Compound, Symmetry, System, Method, Remark, Result
Pt1 Se4 V1, -, sheet, GAM, doubtful, VBM depth below vacuum 4.8 eV
2H-MoS2, P63/mmc, "La substituting for Mo, 1 in 8", LDA+U+SOC, doubtful, total magnetic moment per cell 1.738 μ_B; maximum local spin moment 0.221 μ_B; maximum absolute local orbital moment 0.058 μ_B
ruthenium monoboride, P63/mmc, "(10-10) facet, d_slab = 12.3 Å", vdW-DF-C09, -, workfunction 5.2 eV
Al1 Ga2 Ru3, -, "(010) film, ~13 Å slab cut parallel to {110} of the cubic parent structure, with Ge occupying the outermost Ga sites", vdW-DF3-opt1, -, computed electronic band gap 0.0 eV
Ba5Sr5Mg2, C2/m, "Na substituting for Sr (13-fold site), 1 in 15", r2SCAN meta-GGA, -, lattice parameter a 18.41 Å; length of lattice vector b 6.269 Å; unit-cell edge length c 12.63 Å; average nearest-neighbor distance at the 13-coordinate dopant site 4.251 Å; relative change in volume per atom -0.490 %
Au1 Cu2, I4/mmm, "(110) facet, d_slab = 6.5 Å", r2SCAN meta-GGA, -, surface energy per unit area 1.2 J/m^2
Cd1 Cu2 S3 Se1 Sn1, Cm, "bismuth-on-tin substitution, on 1 of 4 sublattice sites", HSE06 hybrid DFT, "doubtful: a hybrid seldom loses a moment, so this one has probably kept a false state from its start", computed largest energy gap near the Fermi level 0.773 eV; computed energy separation between the highest filled and lowest empty states 0.000 eV; total magnetic moment per cell 0.000 μ_B; maximum local spin moment 0.000 μ_B
Co3 La2 Ni1 Si4, P-4m2, "neutral nickel on the cobalt site (site 1 of 3), 30-atom supercell, elemental reference states", DFT (PBEsol), -, defect formation energy 0.0 eV
Au1 Co8, I4/mmm, "(001) facet, d_slab = 3.5 Å", HISS, "doubtful: the cells may be in different spin or electronic states, so their differences needn't come from the stated change", magnetic moment 1.8 Bohr magnetons per atom
Co4 Fe1 Ge1, C2/m, -, HISS, -, computed electronic band gap 0.0 eV
Rb4OBr2, I4/mmm, "(100) surface, 8.1 Å film", DFT-LDA, -, VBM depth below vacuum 1.9 eV
Bi1 Cu1 O2, C2/m, "(010) facet, d_slab = 7.2 Å", AM05, -, VBM depth below vacuum 4.4 eV
LaNi2In, P63/mmc, "Ba substituting for La, 1 in 8", HSE12, -, DOS near E_F (about ±0.4 eV) 0.505 states/eV per atom
C5 Hf1 Nb2 Ta2, C2/m, "(100) facet, d_slab = 10.6 Å", HSE06 hybrid DFT, -, computed electronic band gap 0.0 eV
Co4 Mg1 S8 Zn1, F-43m, -, HSE06 hybrid DFT, -, computed largest energy gap near the Fermi level 1.835 eV; computed energy separation between the highest filled and lowest empty states 1.835 eV
S1 Te1 W1, F-43m, "chlorine-on-sulfur substitution, on 1 of 16 sublattice sites", r2SCAN meta-GGA, "doubtful: the cells may differ in a second way, such as a distortion that only some of them made, so their differences needn't come from the stated change", DOS near E_F (about ±0.4 eV) 0.620 states/eV per atom